Calculated properties

Task: estimate the r2SCAN-D4//ωB97X-D3(BJ) result for the gas-phase ion-pair formation e⁻ + As(tBu)Cl2 → As(tBu)Cl⁺ + Cl⁻ + e⁻ (remark: not checked against measurements).
Answer: 0 K thermochemical limit for the reaction 7.60 eV

Task: estimate the ωB97M-V//ωB97X-D3(BJ) result for the gas-phase dissociative electron attachment e⁻ + NiCl2(OH2) → NiCl(OH2)⁻ (as loosely held pieces) + Cl (remark: not checked against measurements; a ground state's spin is unsure).
Answer: 0 K thermochemical limit for the reaction 2.75 eV

Task: estimate the ωB97M-V//ωB97X-D3(BJ) result for the gas-phase dissociative electron attachment e⁻ + RhCl(NH2) → Rh(NH2) + Cl⁻ (remark: not checked against measurements; a ground state's spin is unsure).
Answer: 0 K thermochemical limit for the reaction -0.22 eV

Task: estimate the r2SCAN-D4//ωB97X-D3(BJ) result for the gas-phase dissociative electron attachment e⁻ + MgMe2 → MgMe + CH3⁻ (remark: not checked against measurements).
Answer: 0 K thermochemical limit for the reaction 2.57 eV